Computed values

Task: estimate the non-spin-polarized r2SCAN+rVV10//rev-vdW-DF2 in VASP result for the surface reaction H2O* + I* ⟶ HI* + OH* on the W(110) slab (remark: the same calculation in rev-vdW-DF2 missed its lab check; these minima needn't be the lowest).
Answer: activation barrier of the forward step, referenced to the local minimum just before the saddle point 1.053 eV and reverse activation energy relative to the adjacent product-side local minimum 0.017 eV

Task: estimate the DFT (r2SCAN) result for Sn on Ga's site next to a vacancy of As in zinc-blende GaAs in F-43m (charge 0) (remark: the vacancy's electrons may be shared out unevenly).
Answer: avg. Bader charge (2 Ga sites, 4.3 Å from defect center) 0.66 e, q_Bader(As) for one atom 4.8 Å from the defect center -0.66 e, q_Bader(Ga) for one atom 5.1 Å from the defect center 0.65 e and q_Bader(Ga) for one atom 5.7 Å from the defect center 0.66 e